triclinic TcMg2N3 (P-1) by r²SCAN -> formation energy per atom -0.71 eV/atom
monoclinic NaFe2Mo2O8(OH)·H2O (Cm) by r²SCAN+U -> electron density-of-states effective mass 9.2 m_e, 300 K effective density of conduction-band states NC 7.1e+20 cm⁻³, spacing of the two lowest conduction bands in the spin channel of the CBM 0.06 eV, hole mass 19 m_e, valence band DOS mass 20 m_e, effective density of states in the valence band at room temperature 2.3e+21 cm⁻³
PaTcO5 (C2/c) by r²SCAN -> on-site magnetic moment m_Pa 0.06 μ_B, on-site magnetic moment m_Tc 1.10 μ_B
monoclinic PuRb2O3 (C2/m) by r²SCAN+U -> on-site magnetic moment m_Pu 3.62 μ_B
Ba2MgSbO6 (R-3m) by r²SCAN -> ρλ figure of merit along the worst transport axis 117 ×10⁻¹⁶ Ω m², degree of spin polarization of the current -100 %
monoclinic TaTi2ScN4 (P2/m) by r²SCAN -> real part of the relative permittivity at 633 nm -11, optical dielectric constant (imaginary part, 633 nm) 3.2
RbAg2NbSe4 (Ama2) by r²SCAN+rVV10 -> minimum niobium–selenium bond distance d_min 2.41 Å, minimum silver–selenium bond distance d_min 2.60 Å, minimum rubidium–selenium bond distance d_min 3.53 Å
tetragonal Al3ZnAu4Sr2 (P-4m2) by r²SCAN -> atomic volume 21.3 Å3/atom
orthorhombic Zn9Rh4Ti11 (Cmmm) by r²SCAN -> avg. Bader charge (Ti) 1.22 e, avg. Bader charge (Rh) -1.63 e, avg. Bader charge (Zn) -0.77 e
Ti4V2In3N3 (C2/c) by r²SCAN -> ⟨V_Bader⟩(Ti) 10.1 Å3, ⟨V_Bader⟩(V) 11.1 Å3, ⟨V_Bader⟩(In) 23.7 Å3, ⟨V_Bader⟩(N) 11.4 Å3
monoclinic Ta2O9Te2 (P2_1/c) by r²SCAN -> C11 97.4 GPa, C12 28.7 GPa, C13 27.9 GPa, C22 86.1 GPa, C23 41.0 GPa, C33 110 GPa
monoclinic C2H4N5NaO6 (C2/c) by HSE06 -> calculated bandgap 4.27 eV